Formula, Case, Functional, Remark, NQCC C_Q for ¹⁷O [MHz], EFG asymmetry parameter η
a-InGaO (In:Ga = 1:2), "O atom (bonded to 1 In and 3 Ga; 3.03 Å from the defect) at interstitial H (charge +1; as a hydroxyl; nearest metals Ga at 2.5 Å, In at 2.9 Å, In at 2.9 Å, Ga at 3.0 Å and Ga at 3.2 Å)", r2SCAN, such values missed their lab check; a learned potential made the glass; the structure isn't a minimum in HSE06, -1.62, 0.73
amorphous In-Ga-Zn oxide (In:Ga:Zn = 2:3:1), "O atom (bonded to 4 In; 2.56 Å from the defect) at an O vacancy (charge +2; the missing O was bonded to 4 In; nearest metals In at 2.2 Å, In at 2.4 Å, In at 2.6 Å, Ga at 2.7 Å and In at 2.8 Å)", r2SCAN, such values missed their lab check; a learned potential made the glass, -2.69, 0.74